Co2WTeO8 [P2, monoclinic]
functional: r2SCAN+rVV10
remark: doubtful: it includes the strain energy of another functional's geometry
ΔE_f: -1.63 eV atom⁻¹

Ge2In2O5 [P-3m1, trigonal]
functional: DFT (PBE)
remark: doubtful: it includes the strain energy of another functional's geometry
ΔE_f: -1.04 eV atom⁻¹

ordered In0.75Ga0.25Te [P3m1, trigonal]
functional: PBE+D3
remark: doubtful: it includes the strain energy of another functional's geometry
ΔE_f: -0.34 eV atom⁻¹

LiPt2Sn [Fm-3m, cubic]
functional: r2SCAN+rVV10
ΔE_f: -0.63 eV atom⁻¹

Ca3ZrSn2O9 [Cmmm, orthorhombic]
functional: DFT (PBE)
ΔE_f: -2.45 eV atom⁻¹

W4N3 [I4/mmm]
functional: MS2
remark: doubtful: it includes the strain energy of another functional's geometry
ΔE_f: 0.12 eV atom⁻¹

NbBiCl [P3m1, trigonal]
functional: TPSS
remark: doubtful: it includes the strain energy of another functional's geometry
ΔE_f: -0.43 eV atom⁻¹

Zr2WVO8 [Cmmm]
functional: optB88-vdW
remark: doubtful: it includes the strain energy of another functional's geometry
ΔE_f: -3.02 eV atom⁻¹

IrPt2CuAl2 [P-4m2, tetragonal]
functional: MS2
remark: doubtful: it includes the strain energy of another functional's geometry
ΔE_f: -0.23 eV atom⁻¹

Pb2TaSnO6 [Fm-3m]
functional: MACE-MPA-0 (machine-learned potential)
ΔE_f: -1.85 eV atom⁻¹

KBiO2 [P4mm, tetragonal]
functional: DFT (LDA)
ΔE_f: -1.44 eV atom⁻¹

GeTi3O8 [Pmmm, orthorhombic]
functional: PW91
ΔE_f: -2.76 eV atom⁻¹

ordered NbAs0.25P0.75 [Fdd2, orthorhombic]
functional: DFT (PBE)
ΔE_f: -0.93 eV atom⁻¹

ordered Ge1.5Si0.5C [P3m1, trigonal]
functional: PET-OMat-S (machine-learned potential)
remark: doubtful: it includes the strain energy of another functional's geometry
ΔE_f: 0.34 eV atom⁻¹

ordered Cd0.5Zn0.5O [P-4m2, tetragonal]
functional: RPBE
ΔE_f: -1.08 eV atom⁻¹

Ga2B3N3P2 [Cm, monoclinic]
functional: DFT (PBEsol)
remark: doubtful: it includes the strain energy of another functional's geometry
ΔE_f: -0.52 eV atom⁻¹